Simulation summary

| crystal | symmetry | system | functional | remark | isotropic ¹¹⁹Sn hyperfine coupling a [MHz] | axial ¹¹⁹Sn hyperfine coupling b (A∥ = a + 2b) [MHz] |
|---|---|---|---|---|---|---|
| rutile SnO2 | P4_2/mnm | Sc_{Sn} center, charge 0, spin 1/2, about Cs symmetry, nucleus: Sn with 6 O at 2.06 to 2.08 Å, 4.8 Å from the atom with the most spin, mean of 2 alike | DD-PBE0 on HSE06 geometries | the isotropic part lacks core polarization | 15.6 | -0.73 |